First-principles data

We ran PBEsol on intermetallic HfAuAl (F-43m) (remark: without LO-TO splitting) and found that its highest Γ-point phonon frequency is 259 1/cm.
When Ga<sub>3</sub>InAsSb<sub>2</sub>P (Pm) is calculated with PET-OMAD-S (machine-learned potential) (remark: without LO-TO splitting), the highest Γ-point phonon frequency is 333 1/cm.
When strontium stannate (Imma) (under +6.75% shear between [001] and [100]) is calculated with PBEsol (remark: without LO-TO splitting), the highest Γ-point phonon frequency is 735 1/cm.
When BaCaOS (P6<sub>3</sub>mc) is calculated with r²SCAN+D4 (remark: without LO-TO splitting), the highest Γ-point phonon frequency is 551 1/cm.
When intermetallic ScTiZr<sub>6</sub>Cu<sub>4</sub> (I4mm) (+1.2% (001) biaxial strain) is calculated with r²SCAN (remark: without LO-TO splitting), the highest Γ-point phonon frequency is 244 1/cm.
When Sc<sub>6</sub>O (scandium oxide) (P-31m) is calculated with PBEsol (remark: without LO-TO splitting), the highest Γ-point phonon frequency is 376 1/cm.
We ran PBEsol on KRhS<sub>2</sub> (potassium rhodium sulfide) (R-3m) (remark: without LO-TO splitting) and found that its highest Γ-point phonon frequency is 329 1/cm.
When Zr<sub>2</sub>CO (Pmma) is calculated with SevenNet-0 (machine-learned potential) (remark: without LO-TO splitting), the highest Γ-point phonon frequency is 592 1/cm.